Compound, System, Functional, Remark, Result
amorphous In-Ga-Zn-O (In:Ga:Zn = 3:1:1), "O atom (neighbours Ga at 1.98 Å (which has 4 O), In at 2.05 Å (4 O), In at 2.06 Å (5 O), Zn at 2.11 Å (4 O); 1.87 Å from the defect) at an O vacancy (charge +2; the missing O was bonded to 3 In and 1 Zn; nearest metals Zn at 2.1 Å, In at 2.3 Å, In at 2.4 Å, In at 2.6 Å and Ga at 3.8 Å), broadening of 1 eV, energy axis shifted so the ZnO peak matches experiment", r2SCAN with a full core hole, not checked against measurements; a learned potential made the glass, O K-edge σ_abs at peak 1 of 2 1.07 Mb; O K-edge XAS intensity at the top of peak 2 of 2 (as a cross section) 0.86 Mb
amorphous InGaZnO4 of low density (5.24 g/cm³), "O atom (neighbours Ga at 1.82 Å (which has 4 O), Zn at 1.98 Å (5 O), In at 2.08 Å (5 O)), defect-free, quenched sample 7, 1 eV broadening, energy scale calibrated to ZnO's measured peak", r2SCAN with half a core hole, not checked against measurements; a learned potential made the glass, O K-edge σ_abs at peak 1 of 3 0.90 Mb; O K-edge XAS intensity at the top of peak 2 of 3 (as a cross section) 0.98 Mb; O K-edge NEXAFS cross section at the 3rd of 3 maxima 0.66 Mb
amorphous ternary oxide containing gallium and zinc in a mole ratio of 1 to 2, "O atom (neighbours Ga at 1.85 Å (which has 4 O), Zn at 1.92 Å (4 O), Zn at 1.94 Å (4 O)), non-defective cell, melt-quench realization 1, spectrum broadened by 1 eV, photon energies calibrated using the experimental ZnO peak", LAK with a full core hole on r2SCAN geometries, not checked against measurements; a learned potential made the glass, O K-edge σ_abs at peak 1 of 5 0.96 Mb; O K-edge XAS intensity at the top of peak 2 of 5 (as a cross section) 0.86 Mb; O K-edge NEXAFS cross section at the 3rd of 5 maxima 0.56 Mb; O K-edge XAS peak cross-section (peak 4 of 5) 0.52 Mb; O K-edge XAS peak cross-section (peak 5 of 5) 0.38 Mb
amorphous In-Ga-Zn oxide (In:Ga:Zn = 3:2:1), "O atom (neighbours In at 2.16 Å (which has 6 O), In at 2.16 Å (5 O), In at 2.18 Å (5 O), In at 2.24 Å (6 O)), defect-free, quenched sample 7, 1 eV broadening, energy scale calibrated to ZnO's measured peak", r2SCAN with a full core hole, not checked against measurements; a learned potential made the glass, O K-edge σ_abs at peak 1 of 2 1.14 Mb; O K-edge XAS intensity at the top of peak 2 of 2 (as a cross section) 1.07 Mb